Calculated properties

Compound	System	Functional	Remark	Hf 4f7/2 binding energy (referenced to the vacuum level of the adsorbate-free surface, calibrated to one measured line) [eV]
a-HfO2 (6.7 OH/nm²)	surface Hf atom (bonded to 6 O, and to O of the adsorbate; 3.2 Å below the adsorbate-free surface's top heavy atom; one of 3 alike) beside intact adsorbed Hf(OMe)4, 0.84 nm⁻² coverage	r2SCAN ΔSCF on r2SCAN+rVV10 geometries	its lab check passed, but had no case like this; one small patch, and a learned potential made the glass; its calibration, in a metal, may not carry over; less sure for a transition metal in a compound	20.75
low-cristobalite SiO2 (101) facet terminated by single silanols at 4.9/nm²	Hf atom (in C12H15HfO; bonded to O and 10 C, and to O of the surface) of the adsorbed product of the step O-Hf(MeCp)2(OMe)* + H2O → O-Hf(MeCp)2(OH)* + MeOH (earlier: Hf(MeCp)2Me(OMe) binds at O-H and loses Me as CH4), 0.61 nm⁻² coverage	HSE06 ΔSCF on r2SCAN+rVV10 geometries	its lab check passed, but had no case like this; its calibration, in a metal, may not carry over; the product may have lower forms; less sure for a transition metal in a compound	21.84